{"compound": "monoclinic CdAlBiTe", "space_group": "Cm", "method": "DFT (r2SCAN)", "calculated Eg [eV]": 0.38}
{"compound": "rhombohedral Al2B5N6P", "space_group": "R3m", "method": "PET-MAD-S 1.6 (machine-learned potential)", "elastic modulus C44 [GPa]": 157.4, "Poisson's ratio (Voigt–Reuss–Hill average)": 0.238, "empirically estimated Vickers hardness [GPa]": 25.72, "longitudinal sound speed in the polycrystalline material [km s⁻¹]": 12.21, "polycrystalline transverse sound velocity [km s⁻¹]": 7.158, "θD from the mean sound velocity [K]": 1184}
{"compound": "trigonal Hf4SnS6Se4", "space_group": "P3m1", "method": "rVV10", "hole effective mass mh* harmonically averaged over directions [m_e]": 0.330}
{"compound": "rhombohedral HfSn2Se6", "space_group": "R-3", "system": "under uniaxial strain of +3.6% in the [11-20] direction", "method": "BEEF-vdW", "calculated Eg [eV]": 0.21}